Computed values

In2AlN3 [I-4m2] (uniaxially strained by +1.2% along [001]) was studied in PET-OMat-S (machine-learned potential), where its mean κ_lat (T = 300 K) equals 64.82 W/m·K, its lattice thermal conductivity perpendicular to the c axis at room temperature equals 74.40 W/m·K and its average lattice thermal conductivity of the isotopically pure crystal at room temperature equals 65.35 W/m·K.